Compound	Space group	Case	Functional	Remark	Result	experiment
orthorhombic Cd1 O3 Sn1 Zn1	Imm2, #44	-	revPBE	-	density of states within about 0.2 eV of the Fermi energy 0.125 states/eV per atom	-
orthorhombic B2 Fe1 Pd1	Amm2, #38	-	PW91	-	density of states within about 0.2 eV of the Fermi energy 0.391 states/eV per atom; mean magnitude of the group velocity on the Fermi surface 3.637 10⁵ m/s; spin polarization around the Fermi energy -13.02 %; largest atomic spin magnetic moment 1.502 μ_B	-
monoclinic Ge2 Si2 Ta1 W1	C2/m, #12	-	DFT (LDA)	doubtful: the k-mesh, or the interpolation on it, may be too coarse	density of states within about 0.2 eV of the Fermi energy 0.238 states/eV per atom	-
Heusler Ni$_2$MnGe	-	-	PW91	-	density of states within about 0.2 eV of the Fermi energy 0.680 states/eV per atom; mean magnitude of the group velocity on the Fermi surface 4.053 10⁵ m/s; spin polarization around the Fermi energy -24.10 %; largest atomic spin magnetic moment 3.324 μ_B	-
cubic F6 Nb1 Zr1	Fm$\bar{3}$m, #225	-1% equibiaxial strain in (111)	PW91	-	density of states within about 0.2 eV of the Fermi energy 1.059 states/eV per atom; strain energy 0.074 meV/atom; avg. in-plane stress (+ = tension) -0.202 GPa	-
Ti2CO2	I4/mmm	at 6 GPa	PBE+D3(BJ)	doubtful	density of states within about 0.2 eV of the Fermi energy 0.109 states/eV per atom	-
cubic lanthanum titanium trioxide	Pm$\bar{3}$m, #221	-2.4% equibiaxial strain in (001)	optB88-vdW	-	density of states within about 0.2 eV of the Fermi energy 0.408 states/eV per atom; avg. in-plane stress (+ = tension) -9.631 GPa	-
TaNbN2	P-6m2	+1.5% uniaxial strain along [11-20]	TPSS	-	density of states within about 0.2 eV of the Fermi energy 0.066 states/eV per atom	-
TaNbTe5	Pm	at 4 GPa	DFT-PBE	doubtful	density of states within about 0.2 eV of the Fermi energy 0.651 states/eV per atom	-
ScBSe3	I-4m2	-1.5% biaxial strain in the (001) plane	DFT-PBE	-	density of states within about 0.2 eV of the Fermi energy 0.265 states/eV per atom; strain energy 7.067 meV/atom; avg. in-plane stress (+ = tension) -3.344 GPa	-
trigonal copper magnesium tin sulfide (Cu$_2$MgSnS$_4$)	P$\bar{3}$m1, #164	-	AM05	-	density of states within about 0.2 eV of the Fermi energy 0.574 states/eV per atom	-
rhombohedral lanthanum orthoferrite (LaFeO$_3$)	R$\bar{3}$c, #167	spin-paired calculation	DFT-PBE	-	density of states within about 0.2 eV of the Fermi energy 1.184 states/eV per atom	-
cubic platinum dialuminide (PtAl$_2$)	Fm$\bar{3}$m, #225	lattice fixed to that of PtIn$_2$	DFT-r2SCAN	-	density of states within about 0.2 eV of the Fermi energy 0.447 states/eV per atom; mean magnitude of the group velocity on the Fermi surface 9.603 10⁵ m/s	-
cubic Al1 Fe1 Mn1 Pt1	F$\bar{4}$3m, #216	-	RPBE	-	density of states within about 0.2 eV of the Fermi energy 0.589 states/eV per atom; mean magnitude of the group velocity on the Fermi surface 1.557 10⁵ m/s; spin polarization around the Fermi energy 77.25 %; largest atomic spin magnetic moment 3.075 μ_B	-
hexagonal Co3 Ge1 Nb3 Si2	P$\bar{6}$, #174	-	DFT-r2SCAN	-	density of states within about 0.2 eV of the Fermi energy 0.597 states/eV per atom; spin polarization around the Fermi energy 17.87 %; largest atomic spin magnetic moment 0.651 μ_B	-
rhombohedral C1 Hf4 N4 Zr1	R3m, #160	-	DFT-PBE	-	density of states within about 0.2 eV of the Fermi energy 0.312 states/eV per atom	-
orthorhombic Si4 Ti1 W2 Zr1	Pmm2, #25	-	DFT-PBE	-	density of states within about 0.2 eV of the Fermi energy 0.459 states/eV per atom	-
tetragonal Nb1 O6 Pb2 Sn1	P4/mmm, #123	-	DFT-PBEsol	-	density of states within about 0.2 eV of the Fermi energy 0.368 states/eV per atom	-
NbRu2Al	P4/mmm	-	DFT-PBEsol	-	density of states within about 0.2 eV of the Fermi energy 0.312 states/eV per atom; mean magnitude of the group velocity on the Fermi surface 4.411 10⁵ m/s	-
trigonal C2 Ge2 Hf1 Si3	P3m1, #156	-	DFT (LDA)	-	density of states within about 0.2 eV of the Fermi energy 0.282 states/eV per atom	-
monoclinic Mo1 Si5 Ti1 W2	Cm, #8	-	DFT-r2SCAN	doubtful: the average over energy may be far from the value at the Fermi level itself, and can even change the other way	density of states within about 0.2 eV of the Fermi energy 0.135 states/eV per atom	-
GdPt2Si2	I4/mmm	-	r2SCAN+D3(BJ)-ATM	-	density of states within about 0.2 eV of the Fermi energy 0.553 states/eV per atom; spin polarization around the Fermi energy -14.12 %; largest atomic spin magnetic moment 7.071 μ_B	-
tetragonal trimanganese silicide (Mn$_3$Si)	I4/mmm, #139	lattice fixed to that of Mn$_3$Ga	DFT-PBE	-	density of states within about 0.2 eV of the Fermi energy 0.571 states/eV per atom; mean magnitude of the group velocity on the Fermi surface 2.846 10⁵ m/s; spin polarization around the Fermi energy -62.91 %; largest atomic spin magnetic moment 2.931 μ_B	unstrained Mn3Si (Heusler type, Fm-3m): ordered moment = 2 μB (for Mn, Mn I site, approximate)
orthorhombic Ag2 Cu1 In1	Pmn2$_1$, #31	-	DFT-PBEsol	-	density of states within about 0.2 eV of the Fermi energy 0.316 states/eV per atom	-